Ge2PBr (space group Pmn21), 2D sheet, 2 layers thick / PBE / ionization energy 5.47 eV
Mo2S3Te (space group Cm), sheet, 2 layers / PBE+D3(BJ) / ionization energy 5.07 eV